{"compound": "Ag2 Ca5 Pt2", "space_group": "Cmce", "method": "r2SCAN", "Pt 5d orbital occupancy per atom": 9.5, "band center ε_5d − EF of occupied Pt states [eV]": -2.98, "Ag 4d orbital occupancy per atom": 9.9, "band center ε_4d − EF of occupied Ag states [eV]": -5.07}